Computed values

MgLu2IrO6 (R-3) (on the lattice of MgLu2CoO6) was studied in PBEsol+SOC, where its N(E) within ~0.2 eV of EF equals 0.433 states/eV per atom, its largest local spin magnetic moment μ_spin equals 0.165 μB and its maximum absolute site-resolved orbital moment m_orb equals 0.129 μB.